With DFT (r2SCAN), we obtain for an O atom (bonded to 3 In; 3.03 Å from the defect) at interstitial H (charge -1; as H on metal; nearest metals Zn at 1.6 Å, In at 2.1 Å, In at 2.9 Å, In at 3.0 Å and In at 3.1 Å) in amorphous 4:2:3 indium-gallium-zinc oxide (remark: such values missed their lab check; a learned potential made the glass; usually not the lowest form at this charge) a quadrupole coupling C_Q of ¹⁷O of 3.59 MHz and a field-gradient asymmetry η of 0.48.